La3RhAl [C2/m, No. 12] | r²SCAN | interband ε2 (0.5 eV): 78 | interband ε2 (0.75 eV): 51 | interband ε2 (1 eV): 34 | interband ε2 (1.25 eV): 29 | interband ε2 (1.5 eV): 29 | interband ε2 (2 eV): 21